Simulation summary

Task: estimate the DFT-PBEsol result for the (001) surface of NbRh (P2/m) (11.3 Å film).
Answer: work function 4.40 eV

Task: estimate the DD-PBE0 result for Y substituting for Sr in SrV2O6 (C2/m) (1 in 6) (remark: doubtful: the k-mesh, or the interpolation on it, may be too coarse).
Answer: theoretical gap between filled and empty levels 0.567 eV

Q: What does r²SCAN+rVV10+SOC give for a sheet of 14H-PbI2 (P3m1) (1 layer)?
A: The energy of formation is -0.85 eV per atom.

Task: estimate the DFT-r2SCAN result for a neutral Ca-on-Al antisite (next to 6 Al and 4 Ni) in CaNi5Al7 (Imm2) (26-atom cell, from the pure elements).
Answer: defect formation energy 3.53 eV

Q: What does HSE12s give for the (110) face of MoNiCu₂ (No. 99) (t_film = 3.7 Å) (remark: doubtful: it includes the strain energy of another functional's geometry)?
A: The surface energy is 1.90 J/m².

Q: What does rVV10 give for Hf3S4Te2 (C2/m)?
A: The lowest optical phonon at the zone centre (negative if imaginary) is 46.42 cm⁻¹.

Q: What does r²SCAN+D3(BJ) give for neutral Cuᵢ in PbCdBr₂I₂ (No. 12) (36-atom simulation cell)?
A: The largest shift of a host atom is 0.424 Å.

Q: What does DFT-HSE06 give for Zn substituting for Ag in Ba5Ag2Sn (Fmmm) (1 in 8)?
A: The substitution energy is 0.19 eV.